When Se on O's site in wurtzite ZnO (space group P63mc) (charge +1, spin 1/2, about C1 symmetry, nucleus: Zn with 3 O at 1.92 to 1.93 Å and 1 Se at 2.49 Å, 2.49 Å from the atom with the most spin) is calculated with DD-PBE0 on HSE06 geometries, the zinc-67 nuclear quadrupole coupling constant (NQCC) is 47.6 MHz and the integrated spin magnetization in the atom's Voronoi volume is 0.060 electrons.

We ran PBEsol on HSE06 geometries on Zn on Ga's site next to Zn on Ga's site in InGaZnO4 (space group P2/m) (Ga and Zn ordered in rows, charge -1, spin 1/2, about Cs symmetry, nucleus: Zn with 4 O at 1.96 to 2.00 Å, 2.0 Å from the atom with the most spin) and found that its zinc-67 nuclear quadrupole coupling constant (NQCC) is 9.56 MHz and its integrated spin magnetization in the atom's Voronoi volume is 0.017 electrons.